First-principles data

| Formula | Space group | System | Method | Remark | Result | experimental value |
|---|---|---|---|---|---|---|
| CuScS2 | P3m1 | (11-20) surface, 7.5 Å thick | DFT-PBE | - | E_vac − E_VBM 5.07 eV | - |
| Th4As3PTe4 | I-42m | - | SevenNet-l3i5 (machine-learned potential) | - | K0 70 GPa | - |
| zinc-blende AlP | - | (1 1 0) surface, 7.8 Å thick | DFT-PBE | - | calculated bandgap 1.45 eV | bulk AlP (F-43m): band gap = 2.45 eV (300 K) |
| Sn2GeSeTe2 | P21/m | - | PW91 | doubtful: the gap is so narrow that the bands may be inverted | harmonic mean of the directional hole effective masses 0.060 m_0 | - |